r2SCAN+U gives CuCr3O8 in C2/m a depth of the opposite-spin VBM below the overall VBM of 0.50 eV and an E_CBM(opposite spin) − E_CBM of 0.19 eV.
r2SCAN+rVV10 predicts that C18H38FeN14Ni in P-1 has a depth of the opposite-spin VBM below the overall VBM of 0.44 eV and an E_CBM(opposite spin) − E_CBM of 1.31 eV.
r2SCAN+rVV10 gives C16H12NiO12 in P-1 a depth of the opposite-spin VBM below the overall VBM of 0.04 eV and an E_CBM(opposite spin) − E_CBM of 0.00 eV.
r²SCAN gives BaPdCr2O8 in P-3 a depth of the opposite-spin VBM below the overall VBM of 0.85 eV and an E_CBM(opposite spin) − E_CBM of 0.45 eV.